| formula | case | method | remark | shortest hafnium–hydrogen distance, from the molecule to an inhibitor [angstrom] | z(Hf, precursor) − z(top heavy atom, undisturbed layer) [angstrom] | total Bader charge of the adsorbed molecule [e] |
|---|---|---|---|---|---|---|
| clean TiN (100) facet | HfCl4 adsorbed on a full inhibitor layer of acetylacetone (enol) (bound by Hacac → C5H7O2* + ½ H2; 3.4 per nm²), simulation cell cross-section 1.78 nm² | r2SCAN+rVV10 | - | 3.22 | 3.4 | -0.10 |
| β-Si3N4(0001) with 6.0 OH/nm² and 6.0 NH/nm² | tetrakis(dimethylamido)hafnium adsorbed on a full inhibitor layer of (dimethylamino)trimethylsilane (bound by SiMe3(NMe2) + H* → SiC3H9* + C2H7N; 2.0 per nm²), simulation cell cross-section 1.50 nm² | r2SCAN+rVV10 | the slab has a lower form | 3.25 | 4.1 | 0.01 |
| pristine Co(0001) | tetrakis(dimethylamido)hafnium adsorbed on a full inhibitor layer of ethanol (bound by EtOH → C2H5O* + ½ H2; 5.4 per nm²), simulation cell cross-section 1.47 nm² | r2SCAN+rVV10 | - | 3.33 | 3.9 | 0.01 |
| pristine W(110) | (cyclopentadienyl)tris(dimethylamido)hafnium adsorbed on a full inhibitor layer of trimethylamine (bound by NMe3 → C3H8N* + ½ H2; 3.4 per nm²), simulation cell cross-section 1.48 nm² | r2SCAN+rVV10 | - | 3.38 | 3.6 | -0.02 |
| pristine Mo(110) | tetrakis(dimethylamido)hafnium adsorbed on a full inhibitor layer of (dimethylamino)trimethylsilane (bound by SiMe3(NMe2) → SiC5H14N* + ½ H2; 2.0 per nm²), simulation cell cross-section 1.54 nm² | r2SCAN+rVV10 | - | 3.24 | 2.3 | 0.00 |
| amorphous HfO2 with 6.7 OH per nm² | dimethylbis(methylcyclopentadienyl)hafnium adsorbed on a full inhibitor layer of (dimethylamino)trimethylsilane (bound by SiMe3(NMe2) + H* → SiC3H9* + C2H7N; 2.5 per nm²), 1.19 nm² cell | r2SCAN+rVV10 | one patch of a glass that a learned potential made | 3.42 | 1.2 | 0.00 |
| pristine Cu(111) | (cyclopentadienyl)tris(dimethylamido)hafnium adsorbed on a full inhibitor layer of methanethiol (bound by MeSH → CH3S* + ½ H2; 6.1 per nm²), less one molecule per cell,, simulation cell cross-section 1.48 nm² | r2SCAN+rVV10 | - | 2.96 | 3.3 | 0.01 |
| amorphous Al2O3 with 7.2×10¹⁴ OH/cm² | tetrakis(dimethylamido)hafnium adsorbed on a full inhibitor layer of butylphosphonic acid (bound by BuPO3H2 + OH* → PC4H10O3* + H2O; 5.4 per nm²), less one molecule per cell,, simulation cell cross-section 1.11 nm² | r2SCAN+rVV10 | one patch of a glass that a learned potential made; the reference layer relaxed to a lower form; the slab has a lower form | 3.04 | 0.3 | 0.03 |